First-principles data

RPBE//rev-vdW-DF2 run on the reaction Ru(dmbd)(CO)3* → Ru(CH3C(CH2)C(CH2)CH2)(CO)3* + H* on Al-terminated RuAl(100) precovered with 14.9 Al per nm², 1.61 nm² cell, dmbd: 2,3-dimethylbutadiene (remark: the layer is metastable; DFT didn't follow the whole path) finished: ETS relative to the gas-phase reactant = 2.19 eV, difference in gas-referenced transition-state energy between the covered and clean surfaces (covered − clean) = 0.95 eV
rev-vdW-DF2 run on additional Si adatom on Ru(0001) already carrying 15.7 Si atoms/nm², in-plane cell area 1.02 nm² (remark: this method missed its lab check on clean surfaces; the layer is metastable) finished: formation energy ΔEf with respect to gaseous SiH4 and H2 = -0.51 eV, ΔE_ads relative to the clean surface (positive = weaker adsorption) = 0.74 eV
PBE0-D3(BJ)//ωB97X-D3(BJ) run on gas-phase ion-pair dissociation e⁻ + RuOBr4 → RuOBr3⁺ + Br⁻ + e⁻ (remark: not checked against measurements) finished: thermodynamic threshold energy at 0 K = 7.03 eV
scalar-relativistic r2SCAN run on single gas-phase pair of neutral Na and S atoms, energies in the center-of-mass system, classical scattering by the repulsive branch of the lowest state identified (remark: not checked against measurements) finished: cross section for momentum transfer at an energy of 100 eV = 2.45 Å², cross section for momentum transfer at an energy of 300 eV = 1.36 Å², cross section for momentum transfer at an energy of 1000 eV = 0.621 Å², cross section for momentum transfer at an energy of 3000 eV = 0.245 Å²
HSE06 hybrid DFT run on C (Fd-3m), interstitial C, charge +1, spin 1/2, about D2 symmetry, nucleus: C with 4 C at 1.52 to 1.55 Å, 2.45 Å from the atom with the most spin, mean of 4 alike finished: smallest-magnitude principal value of the ¹³C hyperfine tensor = 3.80 MHz, A(¹³C) principal value (second largest in magnitude) = 3.91 MHz, largest-magnitude principal component of the carbon-13 HFC tensor = 6.19 MHz, core spin-polarisation contribution to the ¹³C Fermi contact term = 0.12 MHz
r2SCAN with semicore states run on amorphous In-Ga-Zn-O (In:Ga:Zn = 1:1:2), O atom (bonded to 1 In and 3 Zn at 1.96 to 2.23 Å), pristine, quenched model 1 (remark: such values missed their lab check; a learned potential made the glass) finished: C_Q (e²qQ/h) of ¹⁷O = -2.56 MHz
ωB97M-V/SMD//B3LYP-D4 with no outer waters and a literature proton hydration energy run on the aqueous equilibrium [TiO(H2O)5]²⁺ + NO3⁻ + H⁺ ⇌ [Ti(NO3)(OH)(H2O)4]²⁺ + H2O, ligand, in any protonation state: nitrate (remark: not checked against measurements, and ωB97M-V/SMD's mean absolute error on binding constants is 8.1 log units) finished: log10(Keq) at T = 25 °C = -8.9, standard Gibbs free energy change for the reaction at 25 °C = 50.6 kJ/mol
r2SCAN+rVV10 run on bare Nb(110) finished: vacuum work function = 4.67 eV
HSE06 on r2SCAN geometries run on amorphous In2O3, In atom (bonded to 6 O at 2.10 to 2.31 Å), defect-free, quenched sample 4 (remark: such values missed their lab check, which had only other elements; a learned potential made the glass) finished: indium-115 quadrupolar coupling C_Q = 174 MHz
HSE06+rVV10 on r2SCAN+rVV10 geometries run on individual Hf atom on free-standing graphene with a pore-6 defect (six atoms of one ring removed), its 6 edge atoms each decorated with a single H (remark: the same calculation in r2SCAN+rVV10 missed its lab check) finished: energy of the transition state for crossing the sheet, with the free atom as zero = -1.21 eV, saddle-point energy for permeation through the sheet, relative to an adatom on the pristine sheet = 0.41 eV
PW6B95-D3(BJ)//ωB97X-D3(BJ) run on exchange reaction SiHCl3(g) + SiH2Cl2(g) → SiCl4(g) + SiH3Cl(g) (remark: not checked against measurements) finished: enthalpy of reaction at 298 K = 7.3 kJ/mol
r2SCAN with semicore states run on amorphous In-Ga-Zn-O (In:Ga:Zn = 2:1:1), In atom (bonded to 5 O at 2.06 to 2.31 Å), pristine, quenched model 1 (remark: such values missed their lab check, which had only other elements; a learned potential made the glass) finished: indium-115 quadrupolar coupling C_Q = -175 MHz
r2SCAN meta-GGA run on V_O filled by two H in amorphous In-Ga-O, In:Ga = 3:1 (remark: a learned potential made the glass; not checked against measurements; in r2SCAN it would probably ionise first at some sites) finished: std. dev. of the lowest single-hop energy barrier over sites, H migration among metal sites, charge state 0 = 0.27 eV
r2SCAN+rVV10 run on hydrogenated amorphous silicon carbonitride (a-SiCN:H, 21 at.% H, Si46N32C26H28 cell), reaction Si-N + HF → Si-F + H-N of one molecule with one Si-N bond, at one 1.73 Å bond picked as typical, with the attacked Si bonded to 2 N and 2 C, and the leaving N to 3 Si at angles of 121° and 122° to the bond, in the product (remark: the glass is a bond-switching model; the attacked bond doesn't fully break) finished: Bader charge on Si at the site of attack = 3.01 e, leaving N Bader charge = -1.98 e, q_Bader(F of the molecule) = -0.87 e, Bader charge on the transferred H atom = 0.43 e
r2SCAN-D4//ωB97X-D3(BJ) run on gas-phase ion-pair dissociation e⁻ + SnFI → SnF⁺ + I⁻ + e⁻ (remark: not checked against measurements) finished: thermodynamic threshold energy at 0 K = 7.19 eV
DFT-LDA run on B3-type Al0.75Sc0.25N:Zr with cation-site occupancies of 6.25% Zr and 2.08% compensating vacancies, fully relaxed, single Al32Sc12Zr3N48 SQS (remark: not checked against measurements) finished: energy difference from the wurtzite phase, E − E_wurtzite = 135.6 meV per formula unit